Simulation summary

Within r2SCAN+rVV10, a film of tetragonal BaTe3(001) on cubic BaSnO3(100) is found to have a work of separation per unit area of 0.358 J m-2, a shortest interatomic distance across the interface of 2.62 Å and a dipole potential step across the interface of -0.109 eV.
R-3m RbLaO2(10-14) on Fm-3m AgCl(100) was studied in r2SCAN+rVV10, where its work of separation per unit area equals 0.861 J m-2, its shortest interatomic distance across the interface equals 2.24 Å and its dipole potential step across the interface equals -2.24 eV.
a film of fcc Ni(100) on tetragonal Ni2B(101) was studied in r2SCAN+rVV10, where its work of separation per unit area equals 4.64 J m-2, its shortest interatomic distance across the interface equals 1.99 Å and its Φ(Ni) − Φ(Ni2B) equals 0.0828 eV.
Within r2SCAN+rVV10, a film of orthorhombic SrV2O6(001) on cubic ZrO2(111), lattice match 2 is found to have a work of separation per unit area of 1.13 J m-2, a shortest interatomic distance across the interface of 2.15 Å and a dipole potential step across the interface of -0.168 eV.
Within r2SCAN+rVV10, a film of cubic GeTe(110) on TiO2(110) (P4_2/mnm), lattice match 2 is found to have a work of separation per unit area of 0.384 J m-2, a shortest interatomic distance across the interface of 1.91 Å and a dipole potential step across the interface of -0.257 eV.
Within r2SCAN+rVV10, a film of hexagonal Ti(10-10) on tetragonal Mo5Si3(110) is found to have a work of separation per unit area of 5.00 J m-2, a shortest interatomic distance across the interface of 2.52 Å and a Φ(Ti) − Φ(Mo5Si3) of -0.947 eV.
Within r2SCAN+rVV10, a film of hexagonal Mo2GaC(10-10) on bcc W(110) is found to have a work of separation per unit area of 3.91 J m-2, a shortest interatomic distance across the interface of 2.27 Å and a Φ(Mo2GaC) − Φ(W) of -0.749 eV.
Cmcm FeAl6(111) on R-3c AlF3(01-12) was studied in r2SCAN+rVV10 (remark: this method failed a lab check: work of separation), where its work of separation per unit area equals 0.636 J m-2.
a film of hexagonal BN(0001) on orthorhombic Sc2S3(001) was studied in r2SCAN+rVV10, where its work of separation per unit area equals 0.347 J m-2, its shortest interatomic distance across the interface equals 2.57 Å and its dipole potential step across the interface equals -0.583 eV.
a film of hexagonal Ta3AlC2(0001) on half-Heusler LiZnP(110) was studied in r2SCAN+rVV10 (remark: this method failed a lab check: work of separation), where its work of separation per unit area equals 2.90 J m-2.
R-3m RbSmSe2(10-14) on R-3c Al2O3(0001) was studied in r2SCAN+rVV10, where its work of separation per unit area equals 1.17 J m-2, its shortest interatomic distance across the interface equals 2.40 Å and its dipole potential step across the interface equals -0.0877 eV.
a film of zinc-blende ZnTe(110) on fluorite CaF2(110) was studied in r2SCAN+rVV10, where its work of separation per unit area equals 0.252 J m-2, its shortest interatomic distance across the interface equals 1.94 Å and its dipole potential step across the interface equals 1.90 eV.